Computed values

rev-vdW-DF2 gives P [Pmna] an a of 3.354 Å, a unit-cell parameter b of 5.392 Å, a cell parameter along the c axis of 4.125 Å, a volumetric mass density of 2.757 g/cm^3 and an average nearest-neighbor distance of 2.244 Å. Experimentally, P (cubic P4, I-43m) has a density of 1820 kg/m³, or 1.82 g/cm³ (298 K).

DFT-r2SCAN predicts that ordered Ba<sub>0.5</sub>Sr<sub>0.5</sub>Ga [P2<sub>1</sub>/m] has an a of 4.413 Å, a unit-cell parameter b of 7.597 Å, a cell parameter along the c axis of 9.102 Å, a volumetric mass density of 4.087 g/cm^3 and an average nearest-neighbor distance of 2.980 Å.

DFT-r2SCAN gives Mg<sub>3</sub>HgS<sub>3</sub>Se [Amm2] (remark: without LO-TO splitting) a highest phonon wavenumber at q = 0 (without LO–TO splitting) of 344 cm⁻¹.

PET-OMat-S (machine-learned potential) predicts that FeRhNi<sub>4</sub> [Amm2] has an incompressibility of 171 GPa.